Q: What does GGA-PBE give for Co2PtNi3Si6 (Pm)?
A: The formation energy is -0.5 eV per atom.

Task: estimate the r²SCAN result for Ti₄VN₅ (#71).
Answer: formation energy -1.8 eV per atom

Q: What does MACE-MPA-0+D3(BJ) (machine-learned potential) give for Bi₃Te₂Se (#156)?
A: The formation energy is -0.3 eV per atom.

Q: What does SevenNet-0 (machine-learned potential) give for W₂MoSi₆ (#21)?
A: The formation energy is -0.4 eV per atom.

Task: estimate the GGA-PBE result for ordered Na₀.₅Li₀.₅CoO₂ (#12).
Answer: formation energy -1.4 eV per atom

Q: What does SCAN give for Co3NiSiGe (Pm) (remark: doubtful: it includes the strain energy of another functional's geometry)?
A: The formation energy is -0.3 eV per atom.

Task: estimate the r²SCAN result for HfWO4 (Pmn21) (remark: doubtful: it includes the strain energy of another functional's geometry).
Answer: formation energy -2.7 eV per atom

Task: estimate the r²SCAN result for α-quartz silicon(IV) oxide.
Answer: formation energy -3.0 eV per atom
Measurements on it find a formation enthalpy of -910.94 kJ/mol (alpha quartz).